First-principles data

Calculations on S_O in beta-Ga2O3 (C2/m, #12) (O site (CN = 3, incl. 2 Ga_oct), charge 0, defect conc. 1E20/cm3, cell edges b < c < a) with PBEsol (partly with r2SCAN force constants) + T-matrix and Boltzmann transport (remark: the same calculation in r2SCAN missed its lab check) yield an a-axis phonon thermal conductivity at 300 K of 12.1 W m⁻¹ K⁻¹, a κ_ph (∥ b, T = 300 K) of 19.5 W m⁻¹ K⁻¹ and a lattice thermal conductivity perpendicular to the ab plane at 300 K of 15.9 W m⁻¹ K⁻¹.

Calculations on the reactant complex of the gas-phase ligand exchange Ni(CH2CHCH2)Cp + AlCl3 → NiCpCl + Al(CH2CHCH2)Cl2 (multiplicity = 1) with r2SCAN-D4//ωB97X-D3(BJ) (remark: not checked against measurements; spin-contaminated) yield an enthalpy at 298 K with respect to the infinitely separated reactants of -66.8 kJ mol⁻¹.